Computed values

When the gas-phase ligand exchange TiCpCl3 + SiH3N(CH3)2 → Ti(N(CH3)2)CpCl2 + SiH3Cl is calculated with ωB97X-D3(BJ), the Ti–Cl interatomic distance for the bond that reacts in the first reactant is 2.21 Å, the MBO of the reacting Ti–Cl bond in reactant 1 is 1.14, the Hirshfeld charge q_Ti in reactant 1 is 0.35 e, the bond distance d(Si–N) (reactant 2, reacting bond) is 1.72 Å, the Mayer bond order of the reacting Si-N bond in the second reactant is 1.11 and the Hirshfeld charge on Si in the second reactant is 0.34 e. When the reactant complex of the gas-phase ligand exchange TiH3Cl + AlH3 → TiH4 + AlH2Cl (singlet) is calculated with ωB97X-D3(BJ), the Ti-Cl internuclear distance for the bond broken in going from reactants to products is 2.19 Å, the Mayer bond order (MBO) of the Ti–Cl bond cleaved during the reaction is 1.10, the Al-H internuclear distance for the bond broken in going from reactants to products is 1.69 Å, the Mayer bond order (MBO) of the Al–H bond cleaved during the reaction is 0.59, the r_Ti–H (bond formed during the reaction) is 1.90 Å and the titanium-hydrogen bond order from Mayer analysis for the bond that the reaction forms is 0.38. When the product complex of the gas-phase ligand exchange TiH2Cl2 + SiH4 → TiH3Cl + SiH3Cl (singlet) is calculated with ωB97X-D3(BJ), the Ti-Cl internuclear distance for the bond broken in going from reactants to products is 2.62 Å, the Mayer bond order (MBO) of the Ti–Cl bond cleaved during the reaction is 0.34, the Si-H internuclear distance for the bond broken in going from reactants to products is 1.80 Å, the Mayer bond order (MBO) of the Si–H bond cleaved during the reaction is 0.38, the r_Ti–H (bond formed during the reaction) is 1.74 Å and the titanium-hydrogen bond order from Mayer analysis for the bond that the reaction forms is 0.58. When the transition state of the gas-phase ligand exchange Ti(N(CH3)2)2Cl2 + Si2H6 → TiH(N(CH3)2)2Cl + SiH3SiH2Cl (singlet reaction channel) is calculated with ωB97X-D3(BJ), the length of the breaking Ti–Cl bond is 2.48 Å, the Mayer bond order for the Ti-Cl bond being cleaved is 0.54, the length of the breaking Si–H bond is 1.65 Å, the Mayer bond order for the Si-H bond being cleaved is 0.44, the Ti···H separation in the nascent bond is 1.81 Å and the Mayer bond order of the forming Ti-H bond is 0.43. When the gas-phase reaction between Ti(CH3)Cl3 and SiCl3 yielding Ti(CH3)Cl2 and SiCl4 by abstraction is calculated with ωB97X-D3(BJ), the Ti–Cl interatomic distance for the bond that reacts in the first reactant is 2.17 Å, the MBO of the reacting Ti–Cl bond in reactant 1 is 1.15 and the Hirshfeld charge q_Ti in reactant 1 is 0.45 e. We ran ωB97X-D3(BJ) on the saddle point for the gas-phase TiCl3I + HI → TiCl2I2 + HCl protonolysis reaction (singlet reaction channel) and found that its length of the breaking Ti–Cl bond is 2.41 Å, its Mayer bond order for the Ti-Cl bond being cleaved is 0.71, its length of the breaking H–I bond is 1.83 Å, its Mayer bond order for the H-I bond being cleaved is 0.52, its Ti···I separation in the nascent bond is 2.85 Å and its Mayer bond order of the forming Ti-I bond is 0.65.